DFT results

Crystal	Space group	Functional	Magnetization M [μ_B/atom]
orthorhombic Li$_2$BeO$_2$	No. 33	DFT-r2SCAN	0.0
tetragonal CsTi$_4$Mo$_6$In$_4$	No. 123	DFT-PBEsol	0.0